Compound, Space group, System, Theory, Result
TiTa2NbC4, P4/mmm, "neutral C vacancy defect (v_C) (next to 1 Nb, 4 Ta and 1 Ti), supercell size: 32 atoms", r2SCAN+SOC, D(E) averaged from about 0.4 eV below to about 0.4 eV above EF 0.321 states/eV per atom
Mo2Rh3Co3, P-6m2, "Cu substituting for Co, 1 in 9", HSE03, D(E) averaged from about 0.4 eV below to about 0.4 eV above EF 0.514 states/eV per atom; spin polarisation of the electronic states near the Fermi level -0.61 %; total magnetic moment per cell 13.78 μB; maximum site-projected spin moment 2.060 μB
Ta3Mo2Rh, P4/mmm, "W at the Mo position (W_Mo), 1 out of 8", SCAN, D(E) averaged from about 0.4 eV below to about 0.4 eV above EF 0.596 states/eV per atom
Ca2Pt4ZnSi3, P-4m2, "Ga at the Pt position (Ga_Pt) (site 2 of 3), 1 out of 16", optB88-vdW, D(E) averaged from about 0.4 eV below to about 0.4 eV above EF 0.456 states/eV per atom
Mg9InSn2, P4/mmm, "Pb substituting for In, 1 in 4", DFT-PBEsol, D(E) averaged from about 0.4 eV below to about 0.4 eV above EF 0.392 states/eV per atom
Y2IrAl3, P6_3/mmc, "La at the Y position (La_Y), 1 out of 12", optB88-vdW, D(E) averaged from about 0.4 eV below to about 0.4 eV above EF 0.588 states/eV per atom
Y2Pt3PdGa2, P3m1, "neutral Ga interstitial (Ga_i), supercell size: 32 atoms", DFT (r2SCAN), D(E) averaged from about 0.4 eV below to about 0.4 eV above EF 0.432 states/eV per atom
Be4B, P4/nmm, "neutral B vacancy defect (v_B), supercell size: 40 atoms", MS-B86bl, D(E) averaged from about 0.4 eV below to about 0.4 eV above EF 0.128 states/eV per atom
Zr5BSn3, P6_3/mcm, "neutral Sn vacancy defect (v_Sn), supercell size: 36 atoms", r2SCAN+SOC, D(E) averaged from about 0.4 eV below to about 0.4 eV above EF 0.637 states/eV per atom
Mn2Pd7Sn3, I4/mmm, "neutral Mn-on-Sn antisite (8-fold site), 24-atom cell", hybrid DFT (HSE06), D(E) averaged from about 0.4 eV below to about 0.4 eV above EF 0.322 states/eV per atom; spin polarisation of the electronic states near the Fermi level -3.37 %; total magnetic moment per cell 23.33 μB; maximum site-projected spin moment 4.516 μB
La3Cu4P4, Immm, "neutral interstitial O (O_i), supercell size: 33 atoms", WC, D(E) averaged from about 0.4 eV below to about 0.4 eV above EF 0.337 states/eV per atom
ScTiRh, P4/nmm, "Ir at the Rh position (Ir_Rh), 1 out of 8", r2SCAN+rVV10, D(E) averaged from about 0.4 eV below to about 0.4 eV above EF 0.835 states/eV per atom